the reaction MoF* → Mo* + F* on Mo(110) precovered with 10.7 F per nm², 1.12 nm² cell
functional: rev-vdW-DF2
remark: this method missed its lab check on clean surfaces' barriers; the layer has a lower arrangement that the search missed; the saddle has no imaginary mode on a rigid slab; the layer rearranges into a higher form than its reference, and a lower one may exist
energy of the transition state less that on the clean surface, both relative to the gas: 0.57 eV

the reaction Ru(acac)3* → Ru(acac)2* + acac* on Ru(0001) precovered with 1.3 acac per nm², 1.59 nm² cell, acac: acetylacetonate
functional: r²SCAN+rVV10//rev-vdW-DF2
remark: the same calculation in rev-vdW-DF2 missed its lab check on clean surfaces' barriers; the barrier may be too high, as the path starts above the reactants' lowest state; DFT didn't follow the whole path; the clean surface's value is doubtful
energy of the transition state less that on the clean surface, both relative to the gas: 1.26 eV

surface reaction Zn(C2H5)2_ads → Zn(C2H5)_ads + C2H5_ads on Ir(111) with a F precoverage of 11.6 × 10¹⁴ atoms/cm², lateral cell area: 1.03 nm²
functional: rev-vdW-DF2
remark: this method missed its lab check on clean surfaces' barriers; a reactant or product has no intact minimum; further bonds break past the saddle; it binds differently on the clean surface
energy of the transition state less that on the clean surface, both relative to the gas: -0.90 eV

reaction Rh(acac)(cod)* → Rh(cyclo[CH2CH2CHCHCH2CHCHCH])(acac)* + H* on Rh(111) precovered with 5.7 NH per nm², 1.57 nm² cell, acac: acetylacetonate, cod: 1,5-cyclooctadiene
functional: rev-vdW-DF2
remark: this method missed its lab check on clean surfaces' barriers; it binds differently on the clean surface
energy of the transition state less that on the clean surface, both relative to the gas: 2.25 eV